| formula | case | theory | remark | result |
|---|---|---|---|---|
| amorphous Si61Ca39 oxynitride with 45% N | - | r2SCAN+rVV10 | a learned potential made the glass | harmonic lattice specific heat C_V at 500 K 0.902 kJ/(kg K); harmonic lattice specific heat C_V at 600 K 0.951 kJ/(kg K) |
| a-Si0.37Al0.33La0.3O1.685 | - | r2SCAN+rVV10 | a learned potential made the glass | high-frequency dielectric constant ε_∞ 2.99; ε_s 11.2 |
| amorphous Si54P30Ti16 oxide | - | r2SCAN+rVV10 | a learned potential made the glass | k_min(300 K) in the Cahill-Pohl model 0.98 W/(m·K); Cahill-Pohl minimum thermal conductivity at high temperature 1.1 W/(m·K); speed of sound (longitudinal) 5.24 km s⁻¹; shear wave velocity 3.17 km s⁻¹ |
| a-Al0.74Hf0.26O1.63 | - | r2SCAN+rVV10 | a learned potential made the glass | density 5.21 g/cm3 |
| a-Hf0.59Ge0.22Ta0.19O2.095 | - | r2SCAN+rVV10 | a learned potential made the glass; this method failed its lab check; its conductivities tend to be low | Allen–Feldman thermal conductivity κ_AF at room temperature 0.739 W/(m·K); thermal diffusivity (300 K) 0.308 mm²/s |
| Zr0.62Si0.38 metallic glass | - | DFT (r2SCAN) | a learned potential made the glass | electrical resistivity at room temperature from the Kubo-Greenwood formula 219 micro-ohm cm |
| a-Zr–O (33.3 at.% Zr and 66.7 at.% O) | Sb substitutional on Zr (SbZr), arithmetic mean over sites | hybrid DFT (HSE06) | this method missed its lab check; a learned potential made the glass; only 3 of 6 sites gave a value | vertical transition level (+1 → 0) relative to the valence band maximum 5.00 eV; vertical trap depth below the conduction band edge for q = +1 → 0 0.25 eV |
| a-Al–N (50 at.% Al and 50 at.% N) | Ti interstitial (Ti_i) | hybrid DFT (HSE06) | this method missed its lab check in oxides; a learned potential made the glass; only 3 of 6 sites gave a value | standard deviation of the site distribution of vertical levels for the +2 to +1 transition, referenced to the valence band top 0.19 eV; standard deviation of the site distribution of vertical levels for the +1 to 0 transition, referenced to the valence band top 0.03 eV |